crystal	symmetry	system	method	remark	result
ordered Ba$_{1.5}$Sr$_{0.5}$ZnPSb	Pm	-	HSE06 hybrid DFT	-	theoretical direct gap E$_{g}$,dir 1.103 eV; hole effective mass (harmonic mean over directions) 0.217 m_e; VRH shear modulus G 16.65 GPa; Young's modulus (Voigt–Reuss–Hill average) 42.41 GPa; Poisson's ratio (Hill) 0.273; polycrystalline P-wave velocity 3.383 km/s
Sc$_{2}$O$_{2}$S (scandium oxysulfide)	P$\bar{3}$m1	-4.5% uniaxial strain parallel to [0001]	GW (G₀W₀@PBEsol)	-	theoretical direct gap E$_{g}$,dir 4.386 eV
K$_{2}$ScTlI$_{6}$	R3	-	HSE06 hybrid DFT	-	theoretical direct gap E$_{g}$,dir 3.438 eV
GeSiN$_{2}$O	Cm	(001) biaxial strain, ε = +1.5%	r2SCAN meta-GGA	-	theoretical direct gap E$_{g}$,dir 4.223 eV
Al$_{7}$PSb$_{6}$	I$\bar{4}$m2	-	HSE06 hybrid DFT	-	theoretical direct gap E$_{g}$,dir 1.484 eV
Sc$_{2}$Te$_{3}$ (scandium(III) telluride)	P2$_{1}$/m	-	DD-r2SCANH	-	theoretical direct gap E$_{g}$,dir 1.120 eV
BaAs$_{2}$B$_{2}$O$_{7}$	R32	-	HSE06 hybrid DFT	-	theoretical direct gap E$_{g}$,dir 5.550 eV
Sr$_{2}$AlTaO$_{6}$ (strontium aluminum tantalate)	P4/mmm	-	HSE06 hybrid DFT	-	theoretical direct gap E$_{g}$,dir 3.024 eV
MgCd$_{2}$S$_{3}$	P$\bar{3}$m1	-	PBEsol+D3	-	theoretical direct gap E$_{g}$,dir 1.424 eV
CaAl$_{2}$B$_{2}$O$_{7}$	R32	at p = 4 GPa	TASK	-	theoretical direct gap E$_{g}$,dir 7.729 eV
ordered Si$_{0.5}$Ge$_{0.5}$	P$\bar{6}$m2	-	GGA-PBEsol	doubtful: the gap is so narrow that the bands may be crossed or inverted	theoretical direct gap E$_{g}$,dir 0.213 eV
KCsMg2P2	P4mm	-	HSE06 hybrid DFT	-	theoretical direct gap E$_{g}$,dir 2.196 eV